At the transition-state theory on r2SCAN+rVV10 level, the reaction MoO2(acac)2 → C10H13MoO6* + H* (by C-H scission; MoO2(acac)2 = bis(acetylacetonato)dioxomolybdenum) at a full inhibitor layer of butanethiol (bound by BuSH → C4H9S* + ½ H2; 6.1 per nm²) on W (110), bare (1.48 nm² supercell, gas pressure 10 Pa) (remark: not checked against measurements; from a constrained structure, not a true saddle; with estimated vibrations) shows a log10 of the prefactor of the reaction from the adsorbed state in s⁻¹ at 250 °C of 8.8 and a log10 k_fwd (k_fwd in s⁻¹, adsorbed reactant) at 250 °C of -50.1.